Calculated properties

r2SCAN run on amorphous InGaZnO4 of low density (5.24 g/cm³), O atom (neighbours Ga at 1.83 Å (which has 4 O), In at 1.99 Å (4 O), Zn at 2.04 Å (4 O); 2.85 Å from the defect) at an O vacancy (charge 0; the missing O was bonded to 2 In and 1 Zn; nearest metals In at 1.8 Å, Zn at 2.1 Å, In at 2.5 Å, Ga at 3.1 Å and Ga at 3.6 Å) (remark: such values missed their lab check; a learned potential made the glass) finished: ¹⁷O C_Q = 5.15 MHz, electric field gradient asymmetry parameter = 0.82